## tetragonal BaMgZnGa2 (space group No. 119)
r²SCAN results
volume: 23.7 Å^3/atom

## monoclinic Ce8TiS17 (space group No. 12)
r²SCAN results
convex hull distance ΔE_hull: 13 meV/atom
cohesion energy: 5.40 eV per atom
mass per unit volume: 4.77 g/cm3

## monoclinic SeS (space group No. 5)
r2SCAN+rVV10 results
average Bader charge of Se: 0.15 e
average Bader charge of S: -0.15 e

## ZrCl4 (space group Pca21)
r2SCAN+rVV10 results
average Bader volume per Zr atom: 12.0 Å3
average Bader volume per Cl atom: 30.8 Å3

## monoclinic PbInS2Cl (space group No. 11)
r2SCAN+rVV10 results
conduction-band mass along the layers: 0.38 m0
m_e* (DOS): 0.80 m0
effective density of states in the conduction band at room temperature: 1.8e+19 cm⁻³
E_CB2 − E_CB1: 0.66 eV
hole effective mass m_h*: 0.60 m0
in-plane m_h*: 0.41 m0

## rhombohedral KInS2 (space group No. 166)
r²SCAN results
average Bader volume per K atom: 20.7 Å3
average Bader volume per In atom: 15.5 Å3
average Bader volume per S atom: 29.9 Å3

## RbZnNpS3 (space group Cmcm)
r2SCAN+rVV10 results
E(VB) − E(VB−1) in the spin channel of the valence-band maximum: 0.00 eV

## C10H8ClMnN3O2 (space group P-1)
r2SCAN+rVV10 results
Mn 3d orbital occupancy per atom: 5.2
centroid of the occupied Mn 3d PDOS (E_VBM = 0): -1.86 eV
C 2p orbital occupancy per atom: 2.5
centroid of the occupied C 2p PDOS (E_VBM = 0): -5.84 eV
O 2p orbital occupancy per atom: 4.7
centroid of the occupied O 2p PDOS (E_VBM = 0): -4.19 eV

## TlAgCd2F8 (space group Pmmm)
r²SCAN results
imaginary dielectric function ε_2 (interband only) at 0.5 eV: 0.25
imaginary dielectric function ε_2 (interband only) at 0.75 eV: 0.32
imaginary dielectric function ε_2 (interband only) at 1 eV: 0.33
imaginary dielectric function ε_2 (interband only) at 1.25 eV: 0.29
imaginary dielectric function ε_2 (interband only) at 1.5 eV: 0.29
imaginary dielectric function ε_2 (interband only) at 2 eV: 0.18

## TiTaW2 (space group F-43m)
r²SCAN results
ε_1 at 633 nm: 3.8
imaginary permittivity ε″ at 633 nm: 19

## LaY3 (space group P63/mmc)
r²SCAN results
La 5d orbital occupancy per atom: 2.5
occupied La 5d band center relative to the Fermi level: -1.06 eV
La 4f orbital occupancy per atom: 0.1
occupied La 4f band center relative to the Fermi level: -0.60 eV
Y 4d orbital occupancy per atom: 1.9
occupied Y 4d band center relative to the Fermi level: -0.94 eV

## orthorhombic Sr2PN3 (space group No. 64)
r²SCAN results
elastic modulus c11: 286 GPa
elastic modulus c12: 36.7 GPa
elastic modulus c13: 58.7 GPa
elastic modulus c22: 189 GPa
elastic modulus c23: 63.1 GPa
elastic modulus c33: 224 GPa

## Sr2RuGa3 (space group P63/mmc)
r²SCAN results
Ru 4d orbital occupancy per atom: 7.6
occupied Ru 4d band center relative to the Fermi level: -1.65 eV
Ga 4s orbital occupancy per atom: 1.3
occupied Ga 4s band center relative to the Fermi level: -6.06 eV
Ga 4p orbital occupancy per atom: 2.4
occupied Ga 4p band center relative to the Fermi level: -2.35 eV

## YSc5Ni6 (space group Cmmm)
r²SCAN results
400–700 nm absorption cross section per volume of a sphere in water in the small-particle limit: 21 μm²/μm³
700–1350 nm absorption cross section per volume of a sphere in water in the small-particle limit: 8.8 μm²/μm³

## trigonal Cs3RbCr2O8 (space group No. 164)
r2SCAN shifted to the HSE06 gap results
n_o(589 nm): 1.85
n_c(589 nm): 1.87

## SrCaTc2O8 (space group I-4)
r2SCAN shifted to the HSE06 gap results
calculated blueshift of the absorption onset from the bandgap: 0.27 eV
direct absorption onset at α = 10 μm⁻¹: 2.74 eV
linear absorption coefficient (direct transitions, 589 nm): 2.4 per μm
ideal solar cell efficiency for a 0.5 μm thick absorber with direct absorption only: 17.6 %